First-principles data

Within DFT-PBE, a N-on-O substitution (N_O) (7-fold site) in tetragonal Cs2RbTaO8 (space group I-42m) (1 in 16) is found to have a calculated gap between filled and empty levels of 1.664 eV.
A neutral Na vacancy in thenardite (Na2SO4) (space group Fddd) (42-atom cell) was studied in r2SCAN+D4, where its net spin moment of the cell equals 1 μB and its largest spin moment on one atom equals 0.072 μB.
The (100) surface of LiGaS2 (space group Pmn21) (17.1 Å film) was studied in HSE06@PBE, where its electron affinity equals 3.54 eV.
orthorhombic YScAl2N4 (space group Pmmm) was studied in DFT (LDA), where its mean distance from Al to its 6 nearest neighbours equals 2.203 Å.